Simulation summary

r2SCAN+rVV10 gives ScPSe4 [C2/m] a layer spacing in the crystal of 6.62 Å and a shortest contact between layers of 3.74 Å.

r2SCAN+rVV10 gives LaYTe6 [Amm2] a layer spacing in the crystal of 13.09 Å and a shortest contact between layers of 4.32 Å.

r2SCAN+rVV10 gives KNpI6 [C2/m] a layer spacing in the crystal of 6.08 Å and a shortest contact between layers of 4.03 Å.

r2SCAN+rVV10 predicts that AuGe2Se2 [C2/m] has a layer spacing in the crystal of 10.40 Å and a shortest contact between layers of 3.65 Å.

r2SCAN+rVV10 predicts that Ca2Co [C2/m] has a layer spacing in the crystal of 7.48 Å and a shortest contact between layers of 3.95 Å.

r2SCAN+rVV10 predicts that InSn(BF4)F2 [C2] has a layer spacing in the crystal of 6.52 Å and a shortest contact between layers of 3.23 Å.

r2SCAN+rVV10 gives Ba2PdSi [R3m] a layer spacing in the crystal of 8.86 Å and a shortest contact between layers of 5.26 Å.

r2SCAN+rVV10 predicts that Ta2NiS5 [Cmcm] has a layer spacing in the crystal of 6.11 Å and a shortest contact between layers of 3.59 Å.

r2SCAN+rVV10 predicts that KSn2Br6 [C2/m] has a layer spacing in the crystal of 8.81 Å and a shortest contact between layers of 3.25 Å.

r2SCAN+rVV10 gives Lu(OH)2Cl [Pnma] a layer spacing in the crystal of 6.28 Å and a shortest contact between layers of 2.44 Å.

r2SCAN+rVV10 gives InSbSe [Cm] a layer spacing in the crystal of 7.28 Å and a shortest contact between layers of 3.78 Å.

r2SCAN+rVV10 predicts that TaPdTe5 [Cmcm] has a layer spacing in the crystal of 6.80 Å and a shortest contact between layers of 3.98 Å.

r2SCAN+rVV10 predicts that ErCl3 [C2/m] has a layer spacing in the crystal of 5.91 Å and a shortest contact between layers of 3.68 Å.

r2SCAN+rVV10 gives CoMnTe2 [P-4m2] a layer spacing in the crystal of 6.28 Å and a shortest contact between layers of 3.98 Å.

r2SCAN+U+rVV10 predicts that InV(BF4)F2 [P1] has a layer spacing in the crystal of 5.93 Å and a shortest contact between layers of 3.22 Å.

r2SCAN+rVV10 predicts that Er(NO3)3 [P21/c] has a layer spacing in the crystal of 10.82 Å and a shortest contact between layers of 2.88 Å.